First-principles data

O vacancy decorated with 2 F atoms near the amorphous Al2O3/amorphous InGaZn4O7 interface, in the amorphous Al2O3, 0.2 Å away from interface 1; DFT (r2SCAN) (remark: one site in one model; a nearby site is lower; a lower state of another sort isn't counted; a lower structure may be missing; not checked against measurements); BE (positive if bound) vs. 2 separate interstitial F 7.0 Å into a-InGaZn4O7, EF set at the a-InGaZn4O7 VBM: 0.85 eV; BE (positive if bound) vs. 2 separate interstitial F 7.0 Å into a-InGaZn4O7, EF at the a-InGaZn4O7 gap centre: 0.85 eV; E_bind (>0 if bound) with respect to 2 separate F_i at 7.0 Å inside a-InGaZn4O7, EF at the a-InGaZn4O7 conduction-band minimum: 0.85 eV